Calculated properties

compound  space group  functional  remark  mixing energy relative to ZrCl4 and ZrBr4 in the P2/c structure [meV per atom]
Zr2Br5Cl3  P1, no. 1  LDA  -  2.633
ZrBr2Cl2  P2  LDA  doubtful: it includes the strain energy of another functional's geometry  2.549